According to r2SCAN+rVV10, the reaction SiH4(g) → SiH3* + H* (dissociative adsorption) at the two atoms of one dimer (bare Ge and bare Ge) on clean Ge(001)-2×1, strained by −1.5% in its plane (2.48 nm² cell) has a bond distance of the new Si-Ge bond in the product state of 2.38 Å and a bond distance of the new H-Ge bond in the product state of 1.54 Å.
At the r2SCAN+rVV10 level, the reaction SiH3CH3(g) → SiH3* + CH3* (dissociative adsorption; SiH3 goes to the Ge atom and CH3 to the Si atom) at neighbouring atoms of two dimers in one row (bare Si and bare Ge) on Si(001)-(2×1):H surface, apart from the reacting sites (A = 2.36 nm² per surface cell) shows a bond distance of the new Si-Ge bond in the product state of 2.37 Å and a bond distance of the new C-Si bond in the product state of 1.89 Å.